Calculated properties

We ran PBEsol on a (101) slab of MnRh$_4$Ti$_5$ (P4/mmm) (5.8 Å film) and found that its mean distance to the nearest neighbour is 2.436 Å, its distance between the film's outermost nuclei is 4.821 Å and its shortest distance between two atoms is 2.256 Å.
We ran PBEsol on CaCu$_2$Zn$_2$ (I4/mmm) and found that its density of states within about 0.4 eV of the Fermi level is 0.439 states/eV per atom.